trigonal Y₂Rh₃PdIn₂ (space group P3m1, #156), neutral Pd(Rh) (next to 3 In, 1 Pd, 3 Rh and 4 Y), 32 atoms per supercell; DFT (PBEsol); density of states within about 0.4 eV of the Fermi level 0.604 states/eV per atom
Nb10Ga6C (space group P-31m), Sn substituting for Ga, 1 in 12; DFT (r2SCAN); substitution energy 0.64 eV
Heusler LiNi2Ge (space group Fm-3m), Mn substituting for Ni, 1 in 16; DFT (PBEsol); substitution energy 0.91 eV
monoclinic Al₂Ge₂O₇ (space group P2₁/c, #14); DFT-LDA (remark: doubtful: it includes the strain energy of another functional's geometry); formation energy -2.55 eV/atom
FeCo3B4 (space group Cm); DFT (PBEsol); net magnetic moment 0.07 μB/atom
cubic MgYPdAu (space group F-43m, #216), (110) slab, d_slab = 4.8 Å; hybrid DFT (HSE06); calculated band gap 0.00 eV
PtAg3 (space group Pm-3m), Au substituting for Pt, 1 in 8; hybrid DFT (HSE06); density of states within about 0.4 eV of the Fermi level 0.209 states/eV per atom
TaFe (space group Pm-3m), (110) surface, 10.7 Å film; DFT (PBEsol); net magnetic moment 0.18 μB/atom
trigonal SrCaCu₂As₂ (space group P-3m1, #164); SevenNet-0 (machine-learned potential); volume 21.4 Å³/atom
tetragonal Pt₈Ni (space group I4/mmm, #139), (001) slab, d_slab = 7.7 Å; DFT (r2SCAN); density of states within about 0.2 eV of the Fermi level 1.215 states/eV per atom; spin polarisation near the Fermi level -18.98 %; largest spin moment on one atom 1.191 μB
orthorhombic TaMoS₂Se₂ (space group Pmc2₁, #26); r2SCAN+D3(BJ); formation energy -1.00 eV/atom
tetragonal V₇Ge (space group I4/mmm, #139); DFT (r2SCAN); lattice constant a 4.231 Å; lattice constant c 11.95 Å
monoclinic ScIrGa₂ (space group P2₁/m, #11), (001) slab, d_slab = 9.6 Å; hybrid DFT (HSE06); density of states within about 0.2 eV of the Fermi level 0.252 states/eV per atom
hexagonal ErCuAl (space group P-62m, #189), (10-10) slab, d_slab = 6.0 Å; DFT (PBEsol); surface energy 1.39 J/m2
AlB2-type HfB₂ (space group P6/mmm, #191); optB88-vdW; density of states within about 0.2 eV of the Fermi level 0.105 states/eV per atom
Co2PdNi2 (space group I4/mmm), (110) surface, 7.2 Å film; DFT (PBEsol); surface energy 2.39 J/m2